DFT results

crystal  symmetry  functional  result
Nd₂NiGa₁₂  #125  r2SCAN  d$_{NN}$(Ga–Ga) 2.44 Å; shortest Ni–Ga bond length 2.48 Å; shortest Nd–Ga bond length 3.15 Å
Cr$_2$Rb$_2$O$_7$  #15  r2SCAN  shortest Cr–O bond length 1.60 Å; shortest Rb–O bond length 2.89 Å
BiInAu$_3$Sb  #11  r2SCAN  shortest Au–Sb bond length 2.69 Å; shortest Au–In bond length 2.80 Å; shortest Au–Bi bond length 2.88 Å
CuPdRhV  #99  r2SCAN  shortest V–Rh bond length 2.53 Å; shortest Pd–Cu bond length 2.59 Å
Cs8P2S  Immm  r²SCAN+rVV10  shortest Cs–S bond length 3.44 Å; shortest Cs–P bond length 3.62 Å; d$_{NN}$(Cs–Cs) 3.63 Å
Zn$_2$PtY$_3$  #164  r2SCAN  shortest Y–Zn bond length 3.00 Å; shortest Y–Pt bond length 3.02 Å
K$_2$Mn$_2$S$_3$O$_{12}$  #198  r²SCAN+U  shortest S–O bond length 1.47 Å; shortest Mn–O bond length 2.14 Å; shortest K–O bond length 2.87 Å
CeBaGeO$_5$  #15  r2SCAN  shortest Ge–O bond length 1.77 Å; shortest Ce–O bond length 2.11 Å; shortest Ba–O bond length 2.59 Å
Nb$_3$BaO$_7$N  #8  r2SCAN  shortest Nb–N bond length 1.77 Å; shortest Nb–O bond length 1.78 Å; shortest Ba–O bond length 2.69 Å
C$_{24}$H$_{22}$Na$_2$O$_{12}$P$_4$  #2  r²SCAN+rVV10  shortest H–O bond length 1.01 Å; shortest H–C bond length 1.08 Å; d$_{NN}$(C–C) 1.39 Å; shortest P–O bond length 1.49 Å; shortest Na–O bond length 2.25 Å
Sr3Au8  Immm  r2SCAN  d$_{NN}$(Au–Au) 2.69 Å; shortest Sr–Au bond length 3.28 Å
SnInCl$_3$  #148  r²SCAN+rVV10  shortest Sn–Cl bond length 2.60 Å; shortest In–Cl bond length 3.07 Å
Dy$_3$TbLi$_4$Te$_8$  #166  r²SCAN+rVV10  shortest Li–Te bond length 3.02 Å; shortest Dy–Te bond length 3.07 Å; shortest Tb–Te bond length 3.07 Å
YBa$_5$S$_6$  #12  r²SCAN+rVV10  shortest Y–S bond length 2.85 Å; shortest Ba–S bond length 3.11 Å
RhRb$_2$F$_6$  #164  r2SCAN  shortest Rh–F bond length 1.92 Å; shortest Rb–F bond length 2.95 Å
RbH$_2$BrF$_8$  #12  r2SCAN  shortest H–F bond length 0.95 Å; shortest Br–F bond length 1.87 Å; shortest Rb–F bond length 2.90 Å
VMnKBr$_6$  #15  r²SCAN+U+rVV10  shortest V–Br bond length 2.54 Å; shortest Mn–Br bond length 2.67 Å; shortest K–Br bond length 3.21 Å
Cu$_2$KIBr$_2$  #11  r²SCAN+rVV10  shortest Cu–Br bond length 2.48 Å; shortest Cu–I bond length 2.65 Å; shortest K–Br bond length 3.26 Å
Cr$_2$PSe$_6$  #162  r²SCAN+rVV10  shortest P–Se bond length 2.43 Å; shortest Cr–Se bond length 2.50 Å
Cd$_6$Eu$_{11}$Sb$_{12}$  #12  r²SCAN+rVV10  shortest Cd–Sb bond length 2.78 Å; d$_{NN}$(Sb–Sb) 2.90 Å; shortest Eu–Sb bond length 3.19 Å
NaKCsSb  #164  r²SCAN+rVV10  shortest Na–Sb bond length 3.27 Å; shortest K–Sb bond length 3.64 Å; shortest Cs–K bond length 3.82 Å
Y3Mg3IrPd2  P-62m  r2SCAN  shortest Mg–Ir bond length 2.72 Å; shortest Mg–Pd bond length 2.84 Å; shortest Y–Ir bond length 2.95 Å
Mg$_5$Ca$_2$P$_3$N$_2$  #139  r2SCAN  shortest Mg–N bond length 2.06 Å; shortest Ca–N bond length 2.48 Å; shortest Mg–P bond length 2.83 Å
Al$_3$Ba  #51  r2SCAN  d$_{NN}$(Al–Al) 2.72 Å; shortest Ba–Al bond length 3.44 Å